Relaxed structures from a DFT study of Nb on Hf's site near the interface of amorphous HfO2 on amorphous InGaZn4O7

They can include metastable forms and reference structures, such as a clean host or a free molecule. Learned potentials proposed many of the starting structures, and made any amorphous part.

A periodic cell (Ga22Hf79In22NbO314Zn88, charge +1), relaxed in HSE06:
526
Lattice="11 11 0 -11 11 0 0 0 26.5684" pbc="T T T"
O -6.592 8.6 0.083
O 4.354 8.592 0.179
O -0.051 7.116 0.552
O 2.977 17.465 0.615
O -0.032 18.117 0.552
O 2.915 6.471 0.673
In 1.443 2.506 0.821
In 1.487 13.53 0.85
O -4.227 8.972 0.912
O -1.276 9.502 0.887
O -1.3 20.469 0.925
O 6.713 8.904 1.018
Zn 0.16 10.806 1.043
Zn 0.124 21.788 1.037
Zn -3.67 7.101 1.1
Zn -3.66 18.06 1.143
O -4.823 5.515 1.237
O -4.854 16.52 1.329
O 1.234 4.455 1.447
Zn -8.127 8.371 1.37
O -9.127 9.973 1.354
Zn -5.091 12.776 1.41
Zn 2.814 8.343 1.484
O 1.856 9.967 1.475
O -5.852 10.971 1.491
Zn 5.899 12.77 1.493
O 1.316 15.492 1.46
In -3.009 10.501 1.573
O 5.152 10.97 1.558
In 7.97 10.395 1.72
Zn 4.43 16.987 1.931
O -0.161 1.563 2.019
Zn 4.404 6.019 1.986
O -0.129 12.598 2.008
Zn -7.698 11.066 2.127
Zn -0.843 7.908 2.185
Zn 3.3 11.06 2.181
Zn -0.824 18.875 2.205
O -3.176 12.422 2.282
O 7.799 12.375 2.323
O -8.396 12.861 2.445
Zn -5.467 9.173 2.487
O 2.621 12.869 2.484
O 5.337 14.264 2.538
Zn 5.486 9.105 2.596
O -5.606 14.19 2.589
O -2.14 4.084 2.684
Zn -4.113 4.367 2.672
O -2.119 15.114 2.693
Zn -4.102 15.342 2.714
Ga -1.722 2.326 2.78
O -2.586 7.222 2.775
O -6.756 7.807 2.806
Ga -1.698 13.358 2.759
O -2.567 18.229 2.808
O 4.172 7.775 2.914
Zn 1.456 5.152 3.189
Zn 1.475 16.178 3.217
O 3.435 5.381 3.605
O 7.016 9.912 3.649
O -3.964 9.957 3.574
O 3.461 16.443 3.608
Zn 0.972 1.835 3.699
O 0.095 6.485 3.661
Zn 0.977 12.851 3.724
In -7.278 14.191 3.72
O 0.112 17.497 3.67
In 3.723 14.221 3.751
O -0.767 9.152 3.925
O -0.734 20.159 3.941
O -7.03 10.563 3.981
O 3.963 10.556 4.029
In -1.979 5.677 4.112
In -1.979 16.689 4.14
O 1.707 3.509 4.42
Zn -2.809 8.65 4.408
Zn -5.24 11.226 4.4
Zn 5.748 11.204 4.437
O 1.723 14.54 4.438
O -1.049 1.859 4.511
Zn 8.233 8.685 4.527
O -1.041 12.87 4.493
Ga 3.671 18.104 4.512
O -3.945 4.877 4.597
Ga 3.563 6.997 4.645
O 2.152 8.342 4.595
O -3.931 15.867 4.628
O 2.201 19.342 4.59
Zn -0.875 10.932 4.72
Zn 10.156 10.929 4.749
Ga 0.373 7.93 4.782
Ga 0.412 18.933 4.789
O -6.006 13.07 5.042
O 5.017 13.077 5.031
O -9.723 11.302 5.091
O 1.258 11.297 5.097
Ga -8.261 10.033 5.172
Ga 2.707 10.011 5.183
Zn -4.651 14.357 5.509
Zn 6.37 14.364 5.502
O -2.739 7.176 5.659
O -5.95 7.41 5.673
O 5.013 7.369 5.721
O -2.744 18.166 5.7
O -0.979 4.945 5.849
Zn 1.028 4.671 5.888
Zn 1.018 15.667 5.934
O -0.98 15.941 5.865
Zn -1.442 3.046 6.103
Zn -4.497 6.143 6.071
O -2.111 10.427 6.118
O 8.872 10.386 6.102
Zn -1.448 14.042 6.1
Zn -4.503 17.138 6.086
O 2.372 6.078 6.211
O 5.977 10.831 6.417
O -5.002 10.862 6.389
O 2.308 17.054 6.354
Ga 1.183 1.353 6.643
O 0.068 7.922 6.589
O 0.056 18.926 6.579
Ga 1.18 12.326 6.66
O -3.244 13.419 6.743
O 7.758 13.407 6.728
Zn 5.291 8.94 6.838
Zn -5.655 8.99 6.767
Zn -6.337 12.325 6.785
Zn 4.666 12.318 6.775
O 0.457 2.995 6.923
O -7.684 9.534 6.879
O 3.25 9.482 6.901
Ga -3.328 11.514 6.946
Ga 7.663 11.492 6.936
O 0.447 13.965 6.932
O -5.651 15.502 6.902
O 5.351 15.52 6.891
In -1.558 6.556 7.309
In -1.552 17.547 7.336
Zn -0.841 9.561 7.353
O -8.159 12.142 7.405
O 2.852 12.112 7.399
Zn -0.826 20.561 7.37
Zn 3.703 5.322 7.464
Zn 3.686 16.287 7.489
Zn 1.999 7.677 7.55
Zn 1.941 18.607 7.593
O 0.096 0.301 7.695
O 0.121 11.267 7.73
O -3.379 5.532 7.998
O -3.38 16.523 8.012
O -4.676 8.346 8.373
O 6.272 8.334 8.43
In 6.564 14.675 8.435
Ga -8.333 10.46 8.465
Ga 2.659 10.453 8.497
O -5.78 13.044 8.526
O 5.242 13.026 8.51
In -4.439 14.682 8.452
Zn 0.629 3.895 8.72
O -0.335 5.582 8.719
O -1.648 8.393 8.741
O 7.704 11.255 8.742
Zn 0.642 14.881 8.724
O -0.318 16.569 8.735
O -1.626 19.383 8.745
O 3.487 6.884 8.767
O -3.321 11.263 8.756
O 1.458 20.088 8.824
O 2.59 4.164 8.91
O 1.465 9.08 8.888
O 2.607 15.143 8.912
O 3.492 17.902 8.878
Zn -7.704 13.371 9.223
Zn 3.324 13.358 9.218
Ga 0.254 0.924 9.432
Zn -6.374 8.36 9.49
Ga 0.248 11.924 9.455
In -4.265 6.468 9.622
O 4.186 10.245 9.629
O -6.803 10.261 9.599
Zn -5.248 11.536 9.588
Zn 5.747 11.51 9.594
In -4.26 17.497 9.618
Zn 4.563 8.309 9.676
O -0.293 2.59 9.826
In -3.327 9.35 9.82
In 7.705 9.345 9.824
O -8.949 11.771 9.821
O 2.051 11.799 9.825
O -0.316 13.592 9.824
O 5.353 15.905 10.031
O -5.646 15.939 10.068
In -0.128 8.94 10.246
In -0.076 19.928 10.27
In 3.307 5.55 10.415
Ga -0.744 5.941 10.444
O -0.901 10.882 10.382
O 10.139 10.866 10.369
Zn -2.759 12.367 10.443
Zn 8.264 12.369 10.392
O -3.665 14.131 10.429
O 7.378 14.146 10.402
In 3.308 16.515 10.451
Ga -0.713 16.925 10.467
O -2.58 6.123 10.894
O -4.938 7.996 10.877
O 6.227 8.044 10.939
O -2.557 17.121 10.87
O 0.552 18.128 11.043
O 0.47 7.159 11.079
O -4.112 10.998 11.096
O 6.926 11.002 11.078
O -6.995 13.146 11.076
O 4.076 13.118 11.053
Zn -5.474 14.373 11.388
Zn 5.585 14.359 11.369
O -2.081 8.872 11.495
In -7.638 11.016 11.527
In 3.342 11.035 11.543
O -2.017 19.87 11.489
Zn -2.549 4.272 11.639
O 3.737 7.326 11.578
Zn -2.587 15.287 11.634
O -0.544 4.579 11.681
O -0.577 15.57 11.726
Zn -0.222 2.647 11.791
Zn -0.247 13.64 11.781
O -9.363 9.841 11.931
O 1.586 9.935 11.968
O 2.426 4.722 12.14
Zn 2.032 8.077 12.07
O 2.314 15.626 12.078
O 3.729 17.916 12.091
Zn 2.071 18.982 12.142
Zn -1.559 10.626 12.239
Zn 9.459 10.632 12.226
O 9.084 12.609 12.23
O -1.932 12.605 12.296
Zn 2.75 13.705 12.414
Zn 2.684 2.691 12.461
Zn -2.732 18.396 12.514
Zn -2.674 7.379 12.568
Ga -5.818 7.96 12.603
Ga 5.171 8.018 12.58
O -6.277 9.753 12.594
O 4.743 9.824 12.616
Zn 6.42 10.798 12.926
Zn 0.663 5.488 12.983
Zn -4.619 10.799 12.953
O 1.015 12.905 13.004
O 0.972 1.918 13.077
Zn 0.593 16.452 13.057
O -5.88 14.993 13.226
O 5.192 15.047 13.171
O -4.434 7.03 13.444
O 6.508 7.01 13.421
O -7.27 11.961 13.462
O 3.683 12.009 13.472
O -2.76 4.088 13.585
Zn -9.929 10.9 13.642
O -2.83 15.115 13.561
Zn 3.539 16.168 13.584
O 1.476 7.191 13.692
Zn 1.055 10.93 13.707
O 6.514 12.636 13.719
O 1.4 18.138 13.744
Zn 3.465 4.974 13.809
O -4.476 12.621 13.822
Ga 8.25 13.241 13.784
O -1.419 6.645 13.915
O -0.777 9.985 13.872
Ga -2.752 13.287 13.853
O -1.485 17.7 13.889
O -0.77 20.981 13.862
Zn -4.462 5.083 14.033
Zn -4.521 16.079 14.011
Zn -0.218 8.127 14.267
O -3.806 9.602 14.287
O 7.189 9.585 14.289
Zn -0.245 19.133 14.307
O 2.988 14.273 14.417
O 2.86 3.163 14.474
O 0.074 4.283 14.506
O 4.526 8.196 14.639
Zn -6.917 10.263 14.593
Zn 4.094 10.324 14.586
O -6.451 8.218 14.722
Hf -6.219 13.226 14.718
Hf 4.82 13.274 14.666
O -0.05 15.316 14.651
O -8.814 9.739 14.886
O 2.213 9.804 14.918
Hf 1.172 13.757 14.998
O 9.205 12.416 15.081
Nb 1.074 2.731 15.21
O -1.718 12.531 15.168
Hf -1.631 5.187 15.331
Hf -1.708 16.299 15.346
Hf 2.597 7.772 15.367
Hf 8.773 10.33 15.375
Hf -2.24 10.353 15.366
O 3.158 16.797 15.416
Hf 2.578 18.731 15.386
O 3.074 5.806 15.493
Hf -4.452 7.844 15.53
Hf 6.541 7.863 15.497
O -9.909 11.915 15.477
O -3.634 5.915 15.638
O 0.974 11.932 15.633
O -3.727 16.922 15.634
O -6.224 11.677 16.033
O 4.827 11.705 15.993
O -5.877 14.803 16.039
O 5.172 14.802 16.021
O 0.659 7.933 16.089
O -2.502 8.381 16.126
O 0.662 18.887 16.137
O -2.784 14.788 16.229
O -2.521 19.361 16.157
O -2.781 3.787 16.278
O -0.702 10.027 16.591
O -3.433 11.452 16.585
O -0.66 21.001 16.559
O -0.249 2.88 16.678
O 7.62 11.435 16.661
O 2.103 3.297 16.808
O 1.876 14.361 16.825
Hf -9.636 10.27 16.866
Hf 1.352 10.326 16.867
O -5.572 6.549 17.019
O 5.319 6.502 17.024
O -5.098 9.092 17.017
O 5.86 9.072 16.983
O -1.077 5.998 17.137
Hf 3.439 15.675 17.085
O -1.174 17.043 17.141
Hf 3.497 4.745 17.192
O -8.072 8.772 17.162
O 2.921 8.76 17.165
Hf -2.242 13.089 17.197
Hf 8.854 13.081 17.18
Hf -4.347 4.707 17.401
Hf -0.864 8.096 17.395
Hf -4.368 15.708 17.379
Hf -0.864 19.047 17.46
Hf 5.863 11.033 17.66
Hf -5.139 11.06 17.675
O -9.107 11.758 18.022
O -0.752 14.52 18.049
O 1.969 11.734 18.093
Hf -6.503 7.924 18.166
Hf 4.478 7.916 18.192
O -0.884 0.971 18.34
O -0.858 12.031 18.298
O -3.746 13.823 18.308
O 3.017 17.232 18.328
Hf 0.853 2.372 18.418
O 7.318 13.841 18.391
O 3.028 6.289 18.45
Hf 0.894 13.322 18.513
O 4.898 15.226 18.482
O -6.062 15.254 18.547
O 0.386 9.379 18.601
O 0.439 20.352 18.591
O -3.313 16.806 18.737
O -3.272 5.795 18.781
O -2.174 8.624 18.939
O -1.059 3.461 19.033
O -6.289 9.879 18.954
O 4.713 9.862 18.961
O -2.172 19.66 18.975
O 7.382 11.143 19.12
O -3.536 11.23 19.05
O 2.292 3.858 19.225
Hf -1.32 5.413 19.185
O -5.917 12.488 19.212
O 5.078 12.455 19.187
O 2.256 14.811 19.234
Hf -1.442 16.116 19.188
O 0.318 6.851 19.324
O 0.29 17.845 19.343
Hf -1.657 10.613 19.576
Hf 9.299 10.635 19.613
O -5.347 7.464 19.833
O 5.654 7.445 19.856
Hf 4.095 14.194 20.036
Hf -6.831 14.217 20.105
Hf 1.84 16.68 20.092
Hf 1.882 5.688 20.175
Hf 7.093 12.942 20.245
Hf -3.337 7.745 20.332
Hf 7.675 7.718 20.331
Hf -3.805 12.981 20.299
O 0.731 1.966 20.45
Hf 1.069 8.787 20.368
O -2.359 14.626 20.366
Hf 1.05 19.774 20.37
O 0.608 12.991 20.515
O -8.611 10.303 20.57
O 2.402 10.298 20.576
Hf 4.359 10.947 20.56
Hf -6.647 10.968 20.552
O 2.74 18.579 20.646
O 2.723 7.585 20.742
O -0.075 15.669 20.74
O -0.092 4.802 20.837
O -2.031 12.121 20.846
O 8.94 12.244 20.791
O -2.036 17.395 20.939
O -2.043 6.414 20.967
O -0.125 10.34 21.039
O -0.159 21.334 21.046
O 3.304 12.633 21.143
O 5.732 14.273 21.123
O -5.114 14.387 21.119
O 3.594 4.99 21.219
O -7.644 12.649 21.212
O 3.55 15.964 21.171
O -2.637 9.525 21.29
Hf -0.879 2.815 21.378
O 8.332 9.553 21.352
O -4.848 11.52 21.428
O -2.881 3.434 21.519
O 6.13 11.554 21.504
Hf -1.008 13.736 21.573
Hf -6.319 7.431 21.656
Hf 4.717 7.375 21.698
Hf -9.419 11.717 21.823
Hf 1.578 11.716 21.836
O 4.733 9.443 21.912
O -6.302 9.462 21.91
O -0.027 7.973 22.05
O -0.077 18.98 22.079
O -4.295 8.026 22.182
O 6.718 7.986 22.198
O 1.398 16.933 22.302
O 1.438 5.925 22.372
Hf -0.777 5.91 22.528
Hf -0.775 16.881 22.454
O -5.21 5.895 22.552
O 5.767 5.876 22.662
Hf -4.41 10.081 22.741
O -3.123 13.539 22.675
Hf 6.607 15.145 22.739
O -0.179 1.242 22.839
Hf 6.592 10.047 22.77
O 1.771 3.258 22.947
Hf -1.083 9.874 22.864
Hf -1.111 20.883 22.879
O -9.444 9.724 23.024
O 1.587 9.748 23.006
O -0.146 12.148 22.958
O 1.741 14.233 22.971
Hf -4.446 15.058 22.97
O -0.689 3.891 23.144
Hf 2.97 15.656 23.124
Hf 2.984 4.679 23.18
O -0.691 14.936 23.2
O 3.579 18.257 23.342
O 3.597 7.257 23.388
Hf 1.576 7.725 23.432
Hf 1.532 18.695 23.446
O -2.675 5.53 23.49
O 8.284 11.03 23.53
O -2.697 16.515 23.458
O -2.698 10.889 23.563
O -6.352 14.473 23.639
O 4.624 14.495 23.609
O -2.122 8.276 23.781
O -8.694 11.985 23.796
O 2.431 11.979 23.767
O -2.211 19.365 23.845
Hf -3.853 7.112 24.104
Hf -3.892 18.076 24.132
O -5.249 11.581 24.22
O 5.781 11.549 24.274
Hf 0.533 2.464 24.436
O 0.003 6.749 24.485
O -4.929 8.892 24.507
O 6.039 8.878 24.544
Hf 0.561 13.465 24.494
O -0.048 17.745 24.474
O 7.219 14.393 24.564
Hf -3.226 12.511 24.662
Zn -1.853 4.065 24.792
O -0.21 9.703 24.769
Hf -6.956 12.881 24.847
Hf 4.115 12.89 24.826
O 2.462 16.671 24.835
O -0.248 20.717 24.791
O 2.485 5.657 24.898
Hf 7.705 12.368 24.902
Zn -1.841 15.14 24.887
Hf -9.172 10.424 25.032
Hf 1.867 10.448 25.002
O -3.806 14.58 24.966
O -1.484 2.066 25.103
O -1.441 13.109 25.11
O -5.376 6.083 25.192
O 2.179 8.431 25.248
O 5.596 6.119 25.275
O 2.159 19.393 25.255
Hf -7.075 7.146 25.434
Hf 3.896 7.144 25.499
O 2.398 2.903 25.573
O 2.499 13.884 25.626
O -0.019 4.102 25.679
Hf -1.123 8.121 25.655
O -7.324 11.019 25.723
O 0.04 15.093 25.73
Hf -1.153 19.113 25.671
O 3.691 11.035 25.77
O -2.806 7.055 25.912
O -2.805 18.007 25.937
O 0.801 0.898 26.046
O 0.845 11.906 26.04
Hf -5.432 10.186 26.057
Zn 5.924 15.381 26.126
Hf 5.527 10.116 26.151
O -3.705 11.385 26.311
O 5.396 13.525 26.282
Zn -5.095 15.387 26.263
Hf 1.07 5.631 26.389
O 7.336 11.208 26.424
O -5.885 13.582 26.354
Hf 1.112 16.654 26.393
